First-principles data

Mn2Co4GeSi (P4/mmm), (112) surface
functional: r²SCAN
E_vac − E_F: 4.68 eV

orthorhombic LuWN3 (Pnma)
functional: r²SCAN
shear modulus G: 156 GPa
Young's modulus (Y): 392 GPa

rhombohedral Li2CuScN2 (R-3m)
functional: GGA-PBEsol
crystallographic density D_x: 4.10 g/cm³
formation energy with respect to competing phases: 134 meV/atom

cubic LuOs2Sn (Fm-3m)
functional: r²SCAN
heat of formation: 0.00 eV atom⁻¹

orthorhombic Ru2WO6 (Pbcn)
functional: r²SCAN
volume: 10.5 Å³/atom

Tl2SnS2 (Fddd), (001) surface
functional: GGA-PBEsol
surface energy: 0.12 J/m^2

ZrNbMn4 (R3m)
functional: r²SCAN
shear modulus G: 89 GPa
Young's modulus (Y): 200 GPa

tetragonal Cu4MoO5 (I-4)
functional: PET-MAD, harmonic, on a structure that the potential relaxed and DFT didn't
frequency of the softest zone-centre optic mode with a machine-learning interatomic potential (negative when imaginary): 66 cm⁻¹
highest Γ-point phonon frequency without LO-TO splitting (machine-learning potential): 863 cm⁻¹
minimum phonon frequency over cell-doubling q-points with a machine-learned interatomic potential (negative values denote imaginary frequencies): 17 cm⁻¹
imaginary soft-mode frequency from an ML potential (most negative value, 0 if none): 0 cm⁻¹
highest phonon frequency from a machine-learned interatomic potential: 863 cm⁻¹
MLIP-predicted mean phonon wavenumber: 301 cm⁻¹

orthorhombic CoPd17Ge3Si6 (Amm2)
functional: r²SCAN
crystallographic density D_x: 9.62 g/cm³
crystal binding energy relative to isolated atoms: 4.79 eV atom⁻¹
DOS at the Fermi level: 0.181 per eV per atom

CuBO3 (R-3c)
functional: r2SCAN+U
heat of formation: -1.54 eV atom⁻¹

tetragonal FeIr3 (I4/mmm)
functional: r²SCAN
heat of formation: -0.10 eV atom⁻¹

orthorhombic Ca2LaGaS5 (Pnma)
functional: r²SCAN
volume: 23.0 Å³/atom